compound & case & method & remark & fluorine–molybdenum bond length [Å] & shortest H-bond length H···A (accepted from N) [Å] & height above the topmost non-hydrogen atom of the adsorbate-free surface [Å] \\
\hline
(0001) face of beta-Si3N4 bearing 6.0 OH and 6.0 NH species per square nanometre & F atom (bonded to Mo; accepting 2 H bonds from N) of intact adsorbed MoF6, adsorbed at a surface density of 0.67 × 10¹⁴ per cm² & r2SCAN+rVV10 & the surface is metastable, as it has a lower form; a bond of the surface opens & 1.97 & 1.99 & 0.6 \\